DFT results

crystal; space group; system; method; remark; result
CaMgAg; No. 107; -; HSE12s; -; Fermi velocity averaged over the Fermi surface 6.128 10⁵ m/s
LaPt2Sn; R-3m; -; hybrid DFT (HSE06); doubtful; Fermi velocity averaged over the Fermi surface 7.291 10⁵ m/s
AuInAg2; P4/mmm; -; MS2; doubtful; Fermi velocity averaged over the Fermi surface 9.895 10⁵ m/s
ZnAl; R-3m; -; DFT-LDA; doubtful; Fermi velocity averaged over the Fermi surface 11.66 10⁵ m/s
hcp cobalt; No. 194; -; DFT (PBEsol); doubtful; Fermi velocity averaged over the Fermi surface 3.468 10⁵ m/s
Hf₂PdIr; No. 225; -; WC; doubtful; Fermi velocity averaged over the Fermi surface 4.945 10⁵ m/s
TaZn₃; No. 123; -; DFT (PBEsol); doubtful; Fermi velocity averaged over the Fermi surface 6.379 10⁵ m/s
L13 Pt₃Cu; -; -; DFT (r2SCAN); doubtful; Fermi velocity averaged over the Fermi surface 4.997 10⁵ m/s
trititanium aluminide; No. 221; on the lattice of Ti3In; revTPSS; doubtful; Fermi velocity averaged over the Fermi surface 1.590 10⁵ m/s
TiZr₃; No. 25; -; SOGGA; doubtful; Fermi velocity averaged over the Fermi surface 2.508 10⁵ m/s
TaNb₂Al; No. 123; -; WC; doubtful; Fermi velocity averaged over the Fermi surface 3.237 10⁵ m/s
Ag₂CuZn; No. 99; on the lattice of Ir2CuZn; DFT (PBEsol); doubtful; Fermi velocity averaged over the Fermi surface 10.65 10⁵ m/s
Mg₂CuSn; No. 123; on the lattice of Mg2AuSn; DFT-LDA; doubtful; Fermi velocity averaged over the Fermi surface 9.903 10⁵ m/s
ZnAgAl2; P4/mmm; -; DFT (r2SCAN); doubtful; Fermi velocity averaged over the Fermi surface 11.23 10⁵ m/s
RuIrGa₂; No. 225; -; DFT (r2SCAN); doubtful; Fermi velocity averaged over the Fermi surface 8.646 10⁵ m/s
SrLa; No. 164; -; DFT (PBEsol); doubtful; Fermi velocity averaged over the Fermi surface 1.962 10⁵ m/s
Sc₂RuPt; No. 123; -; DFT (r2SCAN); doubtful; Fermi velocity averaged over the Fermi surface 5.495 10⁵ m/s
Cu3Au-type Pt₃Cd; -; -; rSCAN; doubtful; Fermi velocity averaged over the Fermi surface 4.227 10⁵ m/s
LuLaC2; R-3m; -; DFT (r2SCAN); doubtful; Fermi velocity averaged over the Fermi surface 3.089 10⁵ m/s
CaTiPd₂; No. 123; -; HSE12; doubtful; Fermi velocity averaged over the Fermi surface 4.437 10⁵ m/s
CaAg₂Sn; No. 225; -; hybrid DFT (HSE06); doubtful; Fermi velocity averaged over the Fermi surface 10.71 10⁵ m/s
CoPd₃; No. 221; -; DFT (PBEsol); doubtful; Fermi velocity averaged over the Fermi surface 2.306 10⁵ m/s
SrAlLaIn; No. 99; -; SCAN+rVV10; doubtful; Fermi velocity averaged over the Fermi surface 4.891 10⁵ m/s
AgRuGa; No. 47; -; hybrid DFT (HSE06); doubtful; Fermi velocity averaged over the Fermi surface 7.103 10⁵ m/s
Pd3Ag; Pm-3m; -2.25% biaxial strain in the (001) plane; DFT (PBEsol); doubtful; "Fermi velocity averaged over the Fermi surface 3.121 10⁵ m/s; strain-induced change in total energy 9.190 meV/atom"
AgIn3; P4/mmm; -; HSEsol+SOC; -; Fermi velocity averaged over the Fermi surface 11.30 10⁵ m/s
VRuCuAu; No. 47; -; DFT-LDA; doubtful; Fermi velocity averaged over the Fermi surface 2.450 10⁵ m/s
NiPdAgIn; No. 47; -; DFT (r2SCAN); doubtful; Fermi velocity averaged over the Fermi surface 5.021 10⁵ m/s
BaCu₃; No. 166; on the lattice of BaPt3; SOGGA11; doubtful; Fermi velocity averaged over the Fermi surface 5.557 10⁵ m/s
Nb₂MoZn; No. 123; -2.25% uniaxial strain along [110]; PBEsol+SOC; doubtful; Fermi velocity averaged over the Fermi surface 4.091 10⁵ m/s
YAl2; P6/mmm; -; r2SCAN-L; -; Fermi velocity averaged over the Fermi surface 6.174 10⁵ m/s
TiPtNiZn; No. 119; -; vdW-DF-cx; -; Fermi velocity averaged over the Fermi surface 1.763 10⁵ m/s